DFT results

With MACE-MPA-0 (machine-learned potential), we obtain for Zn2AlPN4 (I-4) a bulk modulus B0 of 158 GPa.
Calculations on Ca2ZnAsSb (Cmc21) with DFT (r2SCAN) yield a computed energy gap of 0.77 eV.
Calculations on ScHf2NbO8 (I-4m2) with hybrid DFT (HSE06) yield a formation enthalpy of -3.22 eV/atom.
Calculations on Al4NP2Sb (Ima2) with DFT (r2SCAN) yield a formation enthalpy of -0.49 eV/atom.
Calculations on FeSn2 (Fddd) (FM) with DFT (r2SCAN) yield a net magnetic moment μ of 0.69 μB/atom.
Calculations on Zr3NbTi2Ge4 (Amm2) (+1.6% biaxial strain in (100), no Poisson relaxation) with DFT (r2SCAN) yield a density of states within about 0.2 eV of the Fermi energy of 0.746 states/eV per atom, a strain energy of 8.950 meV per atom and a direction-averaged in-plane stress σip (positive for tension) of 5.019 GPa.
With rev-vdW-DF2, we obtain for Pt5PdS12 (C2/m) (ε_[100] = -0.8%, uniaxial) a computed energy gap of 0.54 eV.
With DFT (PBEsol), we obtain for Bi12HfO20 (I23) an electron band mass of 0.49 m_e.
Calculations on Sr (Im-3m) (+1.5% biaxial strain in the (111) plane, other dimensions held) with DFT (LDA) yield a density of states within about 0.2 eV of the Fermi energy of 1.022 states/eV per atom, an average Fermi velocity of 3.137 10⁵ m/s, a strain energy of 2.397 meV per atom and a direction-averaged in-plane stress σip (positive for tension) of 0.543 GPa.
With rev-vdW-DF2, we obtain for TaS2 (R-3m) (at p = 0.5 GPa) a density of states within about 0.2 eV of the Fermi energy of 0.498 states/eV per atom.
With hybrid DFT (HSE06), we obtain for WCo4Pd4 (Cm) a net magnetic moment μ of 0.76 μB/atom.
With hybrid DFT (HSE06), we obtain for W2Au (C2/m) a mean atomic volume of 16.4 Å^3/atom.
With MACE-MPA-0+D3(BJ) (machine-learned potential), we obtain for Sr2YFeO6 (Fm-3m) (remark: without LO-TO splitting) a maximum zone-center phonon frequency (no LO-TO splitting) of 665 cm^-1.
Calculations on Sn2CdTe3 (C2/c) with DFT (PBEsol) yield a mean atomic volume of 29.4 Å^3/atom.
Calculations on Co3Ni2 (P4/mmm) with hybrid DFT (HSE06) yield a net magnetic moment μ of 1.41 μB/atom. Experiment gives Co0.6Ni0.4 (alloy, Fm-3m) a saturation moment per atom of 1.33 μB.
Calculations on TaCo6Cu (P4/mmm) (ε_[001] = +2%, uniaxial) with DFT (r2SCAN) yield a net magnetic moment μ of 0.95 μB/atom.